Calculated properties

At the r2SCAN meta-GGA level, the (210) surface of SrNd3Os4Si12 (space group Imm2) shows a surface energy γ of 1.41 J m-2.
At the r²SCAN (on a learned potential's structures, which DFT didn't relax again where its forces were small, with any size correction from that potential's own relaxations) level, tetragonal NaPO3 (space group #88) (ion: Na, by: vacancy, directions: 1) shows an activation energy for sodium migration by the vacancy mechanism along the most favourable path of 0.45 eV.
At the r2SCAN meta-GGA level, the (110) facet of orthorhombic TiGe2O6 (space group #60) shows a surface energy γ of 1.13 J m-2.
At the r²SCAN+rVV10 level, cubic TaTl3Te4 (space group #217) shows a mass per unit volume of 7.61 g/cm³, an energy above the convex hull of competing phases of 14 meV/atom and an E_coh of 3.53 eV atom⁻¹.
At the r2SCAN meta-GGA level, cubic Mn2WTi (space group #225) shows a cell volume per atom of 13.0 Å³ per atom.
At the r2SCAN meta-GGA level, monoclinic Pd13Fe (space group #12) shows a maximum local magnetic moment of 3.54 μ_B, a volume magnetization μ0M of 0.44 T, a spin polarization ratio at the Fermi energy (absolute value) of 63 % and an energetic preference for ferromagnetism over the lowest-lying alternative ordering of 129 meV per magnetic atom.
According to r2SCAN meta-GGA, Nb2MnFe2Si (space group Cmcm) has a shear modulus of 120 GPa and a Young's modulus of elasticity of 299 GPa.
At the r2SCAN meta-GGA level, rhombohedral Pb3Sr3NaCl13 (space group #146) shows an incompressibility of 32 GPa.
According to r2SCAN meta-GGA, the (0001) facet of trigonal Ti2SiSe2 (space group #164) has a work function φ of 5.40 eV.
At the r2SCAN meta-GGA level, hexagonal MoTaC2 (space group #194) shows a net magnetic moment μ of 0.00 μB per atom.
According to r2SCAN meta-GGA, the (112) facet of tetragonal Al2BeSiN4 (space group #82) has a surface energy γ of 2.99 J m-2.
According to r²SCAN+U, scaled to measurement, tetragonal La2CaO2F4 (space group #139) has a r²SCAN+U emission energy Eem of Mn²⁺ of 2.39 eV.